Formula; Space group; System; Functional; Result
InGa2As3; C2; (100) surface, 18.4 Å film; SG4; ionization potential (IP) 4.68 eV
CoNi₃Cu₂ (112̄0); P3m1, No. 156; film 4.9 angstroms in thickness; HSE06; calculated VBM–CBM gap 0.00 eV
Ta5Nb4Pd; P4/mmm; (101) surface, 12.8 Å film; r2SCAN; "average nearest-neighbor distance ⟨d_NN⟩ 2.742 angstrom; height difference between the highest and lowest nuclei in the film 11.87 angstrom; shortest interatomic contact 2.603 angstrom"
MoPt₄ (110); I4/mmm, No. 139; film 7.7 angstroms in thickness; HSE06; N(E) within ~0.2 eV of E_F 0.628 states/eV per atom
Cs₂AgBiCl₆; I4/m, No. 87; -; PET-OMAD-S (machine-learned potential); "c44 4.36 GPa; ν_VRH 0.386; aggregate compressional wave velocity V_P 2.923 km/s; polycrystalline transverse sound velocity 1.258 km/s; Debye temperature derived from elastic moduli 135.6 K"
SrGeF₆; Fm3̄m, No. 225; -; PBEsol; mean atomic volume 18.5 A^3/atom
CaCoF4; I41/a; (101) surface, 9.4 Å film; N12; magnetic moment per atom 0.50 μ_B/atom
Au₅Ag₄; I4/mmm, No. 139; Cu replacing Au (next to 4 Ag and 8 Au), on 1 of 15 sublattice sites; r²SCAN+D3(BJ); substitution energy E_sub 0.26 eV
HfSi₂; C2/c, No. 15; Sn replacing Si (next to 4 Hf and 4 Si), on 1 of 20 sublattice sites; PBEsol; N(E) within ~0.4 eV of E_F 0.269 states/eV per atom
ScFe₃; R3̄m, No. 166; -; PBEsol; enthalpy of formation -0.20 eV atom⁻¹
KNa₂P (100); Pmmn, No. 59; film 19.6 angstroms in thickness; PBEsol; calculated minimum vertical band gap 0.316 eV
SnSi7Ge8; P3m1; neutral Ge vacancy (site 2 of 4), 32-atom cell; mBEEF; calculated HOMO-LUMO gap 0.000 eV
Ti₃VTe₈; R3̄m, No. 166; ultrathin sheet, 2L; HSE12; calculated VBM–CBM gap 0.00 eV
Ag6GeSO8; I41/amd; -; PBEsol; enthalpy of formation -0.78 eV atom⁻¹
Ba₂TaS₂Se₂ (100); I4/mmm, No. 139; film 7.2 angstroms in thickness; r2SCAN; electron work function 3.11 eV
CsH₆AsC₂Se₂; C2/c, No. 15; -; r2SCAN; "a-axis lattice constant 9.956 angstrom; lattice parameter b 10.15 angstrom; c-axis length 9.810 angstrom"